Computed values

- thermal ALD of NiSi on Ni/Si-terminated NiSi(111) from Ni(dmap)2, then SiH2I2, doses: 10 Pa for 2 s then 100 Pa for 10 s, with 5 s purges, dmap: 1-dimethylamino-2-propoxide: a mean-field microkinetic model on rev-vdW-DF2 (worse than guessing on published processes) (remark: this model missed its lab check; the precursor already loosens a ligand as it lands; the model has no sink for the precursor's carbon, so any that stays limits growth; some by-products' volatility is assumed; saturation is unsure, as dense layers rebuild the surface; self-limited growth, off the film's composition, with solid C favoured) net Ni gain per ALD cycle at a substrate temperature of 200 °C 0.62 atoms/nm², net Si gain per ALD cycle at a substrate temperature of 200 °C 0.40 atoms/nm²
- thermal ALD of Ni2Si on Ni-terminated δ-Ni2Si(100) (axes b < a < c) from Ni(dmap)2, then SiH2Cl2, doses: 10 Pa for 2 s then 100 Pa for 10 s, with 5 s purges, dmap: 1-dimethylamino-2-propoxide: a mean-field microkinetic model on rev-vdW-DF2 (worse than guessing on published processes) (remark: this model missed its lab check; growth from the precursor alone may be false; the model has no sink for the precursor's carbon, so any that stays limits growth; some by-products' volatility is assumed; self-limited growth, off the film's composition, with solid C favoured) net Ni gain per ALD cycle at a substrate temperature of 300 °C 0.26 atoms/nm², net Si gain per ALD cycle at a substrate temperature of 300 °C 0.49 atoms/nm²
- thermal ALD of Ni on Ni(111) from Ni(acac)2, then N2O, doses: 10 Pa for 2 s then 100 Pa for 10 s, with 5 s purges, acac: acetylacetonate: a mean-field microkinetic model on RPBE//rev-vdW-DF2 (worse than guessing on published processes) (remark: this model missed its lab check; the model has no sink for the precursor's carbon, so any that stays limits growth; no growth of Ni; that may be false, as this functional puts deposition too far uphill) net Ni gain per ALD cycle at a substrate temperature of 100 °C 0.00 atoms/nm², net Ni gain per ALD cycle at a substrate temperature of 200 °C 0.00 atoms/nm², net Ni gain per ALD cycle at a substrate temperature of 300 °C 0.00 atoms/nm², net Ni gain per ALD cycle at a substrate temperature of 400 °C 0.00 atoms/nm²